DFT results

compound  space group  case  method  remark  result
orthorhombic Rh3Mn2Ge  Cmmm  -  GGA-PBEsol  -  net spin moment 1.51 μB per atom
triclinic Ga7NP2As4  P1  neutral gallium vacancy defect (site 4 of 7), 28-atom supercell, elemental reference states  GGA-PBEsol  doubtful: this method may have relaxed the cell to another structure than the given one  formation energy E_f 3.17 eV
trigonal Al3Cu4Ag  P3m1  (11-20) face, 5.5 Å thick  vdW-DF2  -  electron work function 4.22 eV
hexagonal BiSnTi4N2  P-6m2  (11-20) face, 4.8 Å thick  r²SCAN  -  electron work function 3.74 eV